Task: estimate the r2SCAN result for HfZrTi2O8 [I-4, No. 82] (remark: doubtful: the cell and its end members may not have kept one structure).
Answer: energy of mixing from HfZr3O8 and HfTi3O8 in the I-42m structure -52.48 meV/atom

Q: What does HSEsol give for TiAsI [P3m1, No. 156]?
A: The theoretical band gap is 1.34 eV.

Task: estimate the LDA result for a freestanding sheet of PtS2 [P-3m1, No. 164] (number of layers: 1) (remark: doubtful).
Answer: hole mass (harmonic mean over directions) 0.767 m_e

Task: estimate the GW (G₀W₀@PBE) result for W3MoSe3S3Te2 [Pm].
Answer: theoretical band gap 0.90 eV

Task: estimate the optB88-vdW result for IrNiSi2 [Pmn2_1, No. 31].
Answer: density of states within about 0.2 eV of the Fermi level 0.179 states/eV per atom

Q: What does PET-OMAD-S (machine-learned potential) give for the (010) face of PbSnS2 [Amm2, No. 38] (8.1 Å thick film)?
A: The surface energy is 0.35 J/m².

Task: estimate the PBEsol result for the neutral point defect V_N (next to 6 Nb) in TaNb3N4 [P-6m2, No. 187] (supercell size: 32 atoms).
Answer: density of states within about 0.4 eV of the Fermi level 0.336 states/eV per atom

Q: What does r2SCAN give for the (10-11) face of alpha-MoB2 (8.2 Å thick film)?
A: The surface energy is 1.03 J/m².

Q: What does LDA give for HfZrO4 [P2_1/c, No. 14]?
A: The energy of formation is -3.87 eV per atom.

Q: What does PBEsol give for BC2P [Pmm2, No. 25]?
A: The volume is 8.2 Å³ per atom.

Task: estimate the PBEsol result for the (010) face of FeCoNi [Imm2, No. 44] (7.0 Å thick film).
Answer: work function 4.73 eV

Q: What does PBE give for the (110) face of WGeSi [I4mm, No. 107] (11.6 Å thick film)?
A: The density of states within about 0.2 eV of the Fermi level is 0.627 states/eV per atom.

Task: estimate the PBEsol result for the point defect Al_Zn (site 1 of 4) in MgZn2O3 [Cm, No. 8] (1 in every 12 substituted).
Answer: lattice constant a 11.78 Å, lattice constant b 3.257 Å, lattice constant c 7.660 Å, mean distance from the doped site to its 4 nearest neighbours 1.802 Å and change in volume per atom 0.027 %

Task: estimate the r2SCAN result for Na3LiH4 [Pm-3m].
Answer: mean electronic relative permittivity 3.013

Q: What does HSE03 give for the (11-20) face of PbSnSSe [R3m, No. 160] (8.5 Å thick film)?
A: The theoretical smallest direct gap is 1.553 eV.

Task: estimate the revPBE result for the (100) face of CoNiGeSi [P2_1, No. 4] (13.5 Å thick film) (remark: doubtful: it includes the strain energy of another functional's geometry).
Answer: surface energy 0.69 J/m²